splitting of SiH$_2$Cl$_2$* into SiH$_2$Cl* and Cl* on Si-terminated RhSi(011) in the MnP structure type, indexed with b < a < c, precovered by 12.6 Si per square nanometre, 1.58 nm² of surface per periodic cell / rev-vdW-DF2 (remark: the search may have missed a lower arrangement of the layer) / Cl-Si distance in the transition state (breaking bond): 2.20 Å / magnitude of the transition state's imaginary frequency (rigid slab): 99 cm-1 / net Bader charge on the adsorbate in the transition state: -0.37 e / zero-point correction to the forward barrier: -0.03 eV
SiCl$_4$* → SiCl$_3$* + Cl* on F-precovered, Si-terminated tetragonal MoSi$_2$(112) (14.5 F/nm²), 1.24 nm² of surface per periodic cell / rev-vdW-DF2 (remark: the layer has a lower arrangement that the search missed; the saddle has no imaginary mode on a rigid slab; the surface itself rearranges; may include a further rebuilding of the surface; the saddle is mainly another motion than the bond's breaking) / Cl-Si distance in the transition state (breaking bond): 2.92 Å / net Bader charge on the adsorbate in the transition state: -0.35 e / zero-point correction to the forward barrier: -0.01 eV
SiHCl$_3$* → SiHCl$_2$* + Cl* on the Ni-terminated (100) surface of δ-Ni$_2$Si (b < a < c setting) with 2.9 CH$_2$CHCH$_2$/nm² preadsorbed, 1.05 nm² of surface per periodic cell / rev-vdW-DF2 (remark: the barrier may be too high, as the path starts above the reactants' lowest state; the layer rearranges into a higher form than its reference, and a lower one may exist) / Cl-Si distance in the transition state (breaking bond): 2.83 Å / magnitude of the transition state's imaginary frequency (rigid slab): 131 cm-1 / net Bader charge on the adsorbate in the transition state: -0.60 e / zero-point correction to the forward barrier: -0.03 eV